1. a-InGaZnO (In:Ga:Zn = 10:1:1), In atom (bonded to 6 O; 3.66 Å from the defect) at an O vacancy (charge +2; the missing O was bonded to 2 In, 1 Ga and 1 Zn; nearest metals Zn at 1.9 Å, In at 2.3 Å, In at 2.5 Å, Ga at 2.5 Å and Ga at 3.6 Å): LAK on r2SCAN geometries (remark: such values missed their lab check, which had only other elements; a learned potential made the glass) nuclear quadrupole interaction constant C_Q(¹¹⁵In) -183 MHz
2. unsupported (010) nanosheet comprising 5 cationic layers of orthorhombic Pca21-Hf0.5Zr0.5O2, polar axis c, Hf and Zr in alternate planes, bare: HSE06 on r2SCAN+rVV10 geometries (remark: not checked against measurements) surface energy (mean of both faces) 1.93 J/m^2, energy with respect to the bulk monoclinic (P21/c) phase 705.7 meV per cation, energy of the uncleaved crystal above the bulk monoclinic phase (space group P21/c) 66.5 meV per cation, absolute vacuum-level difference between the two surfaces 0.31 eV
3. the reaction TiCp(NH)Cl3* → TiCp(NH)Cl2* + Cl* on N/Ti-terminated TiN(100): rev-vdW-DF2 Ti-Cl separation at the saddle point for the dissociating bond 4.27 Å, absolute value of the transition-state imaginary frequency, frozen slab 48 cm⁻¹, q_Bader(ads) at the TS -1.41 e, ZPVE correction to the forward barrier height -0.02 eV
4. rock salt AlN with Hf on 12.5% of the cation sites and compensating vacancies on 4.17% of the cation sites, stress-free, one quasi-random Al40Hf6N48 cell: r2SCAN+rVV10 average Bader charge per Al atom 2.54 e, average Bader charge per Hf atom 2.41 e, average Bader charge per N atom -2.41 e
5. hexagonal boron nitride, Rh_B defect, with the pure elements as reservoirs: hybrid DFT (HSE06) (remark: a hybrid suits this metal reservoir poorly; not checked against measurements) energy of formation for net charge -3 with the electron chemical potential at the VBM 21.02 eV
6. Au3Y (Pmmn, #59), r2SCAN structure, axes a < c < b: r2SCAN + SOC a-axis ρ₀λ figure of merit in the constant-mean-free-path approximation 16.4 ×10⁻¹⁶ Ω m², product of bulk resistivity and electron mean free path for current along b, with constant mean free path 14.8 ×10⁻¹⁶ Ω m², ρλ along the c axis at constant λ 21.2 ×10⁻¹⁶ Ω m², ρ×λ figure of merit (constant mean free path, from the isotropic average of the conductivity tensor) 17.1 ×10⁻¹⁶ Ω m²
7. W2C (P-31m), Cu migration by the interstitial mechanism: DFT (r2SCAN) QTAIM (Bader) net atomic charge of Cu at the saddle point -0.39 e, magnetic moment of Cu at the transition state 0.0 μ_B, saddle-point relaxation volume 13.2 Å^3, closest Cu-W contact in the saddle-point configuration 2.22 Å, closest Cu-C contact in the saddle-point configuration 2.65 Å
8. freestanding (111)-oriented cubic Fm-3m HfO2 thin film with a thickness of 8 cation layers, bare, held to its symmetry: r2SCAN+rVV10 (remark: not checked against measurements; keeps its phase only while its symmetry is held) ECN of cation layer 1 from each surface, averaged over the two sides 7.0, ECN of cation layer 2 from each surface, averaged over the two sides 8.0, ECN of cation layer 3 from each surface, averaged over the two sides 8.0, ECN of cation layer 4 from each surface, averaged over the two sides 8.0
9. two-step (AB) thermal ALD of Rh on single-crystal Rh(111), A = RhH(PF3)4, B = CH3CH2OH, doses: 10 Pa for 2 s then 100 Pa for 10 s, with 5 s purges: a mean-field microkinetic model on r2SCAN+rVV10//rev-vdW-DF2 (worse than guessing on published processes) (remark: this model missed its lab check; the slab's lower magnetic state isn't used; no growth of Rh, with solid Rh2P favoured; that may be false, as this functional puts deposition too far uphill; the precursor alone deposits more if its residues can form a compound) net growth per cycle (GPC) of Rh at 300 °C 0.089 atoms/nm², net growth per cycle (GPC) of Rh at 400 °C 0.085 atoms/nm²
10. all-amorphous HfO2-on-SiO2 stack, O atom (bonded to 3 Hf at 2.07 to 2.31 Å and 1 Ti at 2.67 Å; bonded to the added Ti; 1.6 Å into the amorphous HfO2 from the interface) at Ti on Hf's site (charge -4; spin moment 2 μB; at the interface) in a stack: r2SCAN ΔSCF on HSE06 geometries (remark: atoms' shifts narrowly missed their lab check; one small model of the interface; the mean of any spin-split line; includes a wider rearrangement of the stack; atoms move off their sites) O 1s chemical shift from the average binding energy in the bulk-like region of the amorphous HfO2 in the absence of the defect -1.34 eV
11. SiH2I2(ads) → SiH2I(ads) + I(ads) on Si-terminated NbSi2(10-12): harmonic transition-state theory on r2SCAN+rVV10//rev-vdW-DF2 (remark: the same calculation in rev-vdW-DF2 missed its lab check on barriers; an adsorbate has partly split; it probably has a faster way to split) log10(kf/s⁻¹) at 200 °C 12.4, log10(kf/s⁻¹) at 300 °C 12.4, log10(kf/s⁻¹) at 400 °C 12.4
12. Cu4Hf3Si2 (P-62m, #189), r2SCAN structure: r2SCAN + Boltzmann transport with a constant relaxation time (remark: this method missed its lab check on Hall coefficients for a constant mean free path; the mean Hall coefficient's sign depends on the scattering that is assumed) ordinary Hall coefficient R0 at 295 K in a weak field parallel to a (negative for electron-like carriers) -2.39 ×10⁻¹⁰ m³/C, low-field ordinary Hall coeff. (295 K, B ∥ c, n-type negative) 5.67 ×10⁻¹⁰ m³/C, orientationally averaged weak-field ordinary Hall coefficient at 295 K 0.299 ×10⁻¹⁰ m³/C
13. Ge (germanium) (Fd-3m, #227), Pt interstitial at the (111) ISF, charge 0, relative to its lowest site in the bulk: r2SCAN (VASP) (remark: not checked against measurements) segregation energy at a site with 6 germanium neighbours, 0.0 Å from the fault centre -0.356 eV, lowest of 2 different relative site energies adjacent to 6 germanium atoms at a distance of 1.6 Å from the middle of the fault -0.129 eV, E_seg (1.6 Å from the fault midplane, coordinated by 6 Ge, highest of 2 distinct values) 0.523 eV, segregation energy at a site with 6 germanium neighbours, 3.2 Å from the fault centre -0.154 eV, segregation energy at a site with 6 germanium neighbours, 13.1 Å from the fault centre 0.013 eV
14. ML BN/ML Ga2Se3 vdW heterostructure (Ga2Se3 in the polar α-In2Se3 phase), √7×√7 on √3×√3 cells, rotated by 11°, the polar layer strained to fit, the polar layer's dipole away from BN, which lies on its sixfold side: r2SCAN+rVV10 (remark: not checked against measurements) valence band maximum relative to the vacuum above (at K in the supercell's folded zone) -6.063 eV, wavefunction weight on layer 1 from the bottom at the valence band edge Ev 3 %, wavefunction weight on layer 2 from the bottom at the valence band edge Ev 97 %, conduction band edge position at the folded-zone centre, referred to the vacuum above the upper surface -4.892 eV, projected weight of the lowest-energy conduction band state on layer 1 from the bottom 100 %, projected weight of the lowest-energy conduction band state on layer 2 from the bottom 0.00 %
15. gaseous MoSCl4, name: tetrachlorosulfidomolybdenum: ωB97X-D3(BJ) Mo–S separation 2.029 Å, Mo(center)–Cl(ligand) distance 2.270 Å, smallest Cl–Mo–Cl bond angle 86 deg, largest chlorine–molybdenum–chlorine bond angle 151 deg, smallest Cl–Mo–S bond angle 104 deg, largest Cl–Mo–S bond angle 105 deg
16. V_O + Cl near the interface of a-HfO2 on a-In2O3, 0.6 Å into the amorphous In2O3 from interface 1: DFT (r2SCAN) (remark: one site in one model; a lower structure may be missing; not checked against measurements) defect passivation energy, Cl2 molecule reference, mid-gap Fermi level of amorphous In2O3 (negative = energy released) -0.79 eV, reaction energy of passivation by HCl with release of 1/2 H2, Fermi level at midgap of amorphous In2O3 (negative = exothermic) 0.18 eV